Simulation summary

LDA gives TiMoN$_{2}$ [No. 187] a unit cell dimension a of 2.825 Å and a lattice constant c of 5.491 Å. r²SCAN+rVV10 gives Sb substituting for Te (site 4 of 7) in WMo3SeTe7 [P3m1] (14.3% Sb) a unit cell dimension a of 3.489 Å, a lattice constant c of 27.97 Å, a ⟨d⟩ from the doped site to its 3 NNs of 2.769 Å and an atomic volume change ΔΩ/Ω$_{0}$ of -1.689 %. PBE predicts that the ordered ZnSe$_{0.5}$Te$_{0.5}$ (1 0 0) surface [No. 31] (8.3 Å thin film) has an electron affinity of 3.3 eV. r²SCAN+rVV10 predicts that the Pd$_{3}$B (0 0 1) surface [No. 62] (7.2 Å thin film) has a work function Φ of 4.9 eV. r²SCAN+D3(BJ) predicts that a sheet of HfSn2SSe5 [Cm] (1 layer) has a cleaving energy of 0.3 J/m². SevenNet-l3i5 (machine-learned potential) predicts that the ordered CdS$_{0.25}$Se$_{0.75}$ (0 1 0) surface [No. 8] (8.7 Å thin film) has a surface energy of 0.2 J/m². PBE predicts that the GeMg$_{2}$Se$_{3}$ (11$\bar{2}$0) surface [No. 164] (3.9 Å thin film) has a calculated electronic band gap of 2.1 eV. rev-vdW-DF2 gives Ga replacing Pb ($\mathrm{Ga_{Pb}}$) (site 3 of 5) in MgPb$_{7}$S$_{8}$ [No. 10] (7.14% Ga-doped) a calculated occupied-unoccupied gap of 0.000 eV. Experimentally, NaI (Fm-3m) has a band gap of 5.9 eV (300 K, Tl-activated scintillator). HSE06@PBE predicts that NaI [F-43m] has a calculated electronic band gap of 4.7 eV. PET-OMat-S (machine-learned potential) predicts that Mn replacing Sc ($\mathrm{Mn_{Sc}}$) (site 3 of 3) in ordered Sc$_{0.875}$Al$_{0.125}$N [No. 65] (1-in-14 replacement) has a substitution energy of 3.9 eV. HSE06 gives ordered Sc$_{0.5}$Al$_{0.5}$N [No. 156] a calculated minimum direct energy gap of 4.650 eV. As measured, bulk C (diamond, Fd-3m) has a band gap of 5.33 eV. PBEsol predicts that the (111) surface of C [Fd-3m] (8.2 Å film, hydrogen-capped) has a calculated electronic band gap of 2.9 eV. In experiments on AgGaS2 (I-42d), the formation enthalpy is -302.8 kJ/mol (298 K, EMF). PBE predicts that chalcopyrite AgGaS2 [I-42d] (remark: doubtful: it includes the strain energy of another functional's geometry) has an enthalpy of formation of -0.5 eV/atom. PBEsol gives Ge$_{2}$BiSb$_{3}$Te$_{2}$Se$_{6}$ [No. 8] (remark: doubtful: the cell and its end members may not have kept one structure) an energy of mixing ΔE$_{mix}$ (reference states: Ge$_{2}$BiSb$_{3}$Te$_{8}$ and Ge$_{2}$BiSb$_{3}$Se$_{8}$, both in space group Cm) of 6.745 meV atom⁻¹. r²SCAN+rVV10 predicts that the VNbO$_{4}$ (1 0 0) surface [No. 44] (8.0 Å thin film) has a highest spin moment of any atom of 1.779 Bohr magnetons. PBEsol gives a thin film exposing the (001) face of TiAl$_{2}$ (thickness ≈ 12 Å, Si substituted for the outermost Al) an electronic DOS in a window of about ±0.2 eV centered on the Fermi energy of 0.522 states/eV per atom.